| Formula | Space group | Method | Result |
|---|---|---|---|
| ZnAu4Ag | C2/m, no. 12 | r²SCAN | electrons per atom (filled shells, Ag 4d) 9.9; band centre from the Fermi level (filled shells, Ag 4d) -4.82 eV; electrons per atom (filled shells, Au 5d) 9.8; band centre from the Fermi level (filled shells, Au 5d) -4.52 eV; electrons per atom (filled shells, Zn 3d) 10; band centre from the Fermi level (filled shells, Zn 3d) -7.74 eV |
| Sr3Mg2Al4 | C2/m | r²SCAN | electrons per atom (filled shells, Al 3p) 3.0; band centre from the Fermi level (filled shells, Al 3p) -1.53 eV |